{"formula": "BaSrO4", "sg": "Pmmm, no. 47", "case": "periodic 1/1 multilayer", "xc": "DFT (r2SCAN)", "ΔEf [eV per atom]": -2.01}
{"formula": "PtAgCuAl3", "sg": "Pmm2", "xc": "DFT (r2SCAN)", "ΔEf [eV per atom]": -0.36}